4H-silicon carbide, substitutional Nb impurity at the C site (NbC), polytype 4H, site C(k), defect charge +1, Nb off-site after relaxation, defect density 1e20 cm^-3, scattering by free carriers excluded by r2SCAN + T-matrix and Boltzmann transport (remark: this method missed its lab check on dopants that give free carriers; the defect's scattering is probably a little low) => lattice thermal conductivity at 300 K (perpendicular to c) 136 W/(m K), lattice thermal conductivity at 300 K (along c) 125 W/(m K)
beta-silicon nitride, substitutional In impurity at the Si site (InSi), defects of charge -1, no scattering by free electrons or holes, mean over crystal directions by r2SCAN + T-matrix and Boltzmann transport (remark: this method missed its lab check on dopants that give free carriers; the defect's scattering is probably a little low; may not be converged in the phonon mesh; rough, as it's largely extrapolated to long waves; this method makes the pure crystal's conductivity far too high) => lattice thermal conductivity at 300 K (1e21 defects/cm³) 21.4 W/(m K)
cubic boron phosphide, substitutional Cr impurity at the B site (CrB), neutral charge state, spin magnetic moment 3 μ_B by HSE06 (partly with r2SCAN force constants) + T-matrix and Boltzmann transport (remark: the same calculation in r2SCAN missed its lab check; leaves out scattering by the defect's spin or reorientation; rough, as it's largely extrapolated to long waves; rough, as its electronic state depends on the k-points; rough, as an atom is too loosely held to be harmonic) => lattice thermal conductivity at 300 K (1e21 defects/cm³) 14.4 W/(m K)
cubic boron nitride (space group F-43m, #216), substitutional S impurity at the N site (SN), q = +1, defect density 1×10²⁰ cm⁻³, without phonon-carrier scattering by PBEsol (partly with r2SCAN force constants) + T-matrix and Boltzmann transport (remark: the same calculation in r2SCAN missed its lab check on dopants that give free carriers; the defect's scattering is probably a little low) => lattice thermal conductivity at 300 K (with only the defect's force-constant change) 730 W/(m K)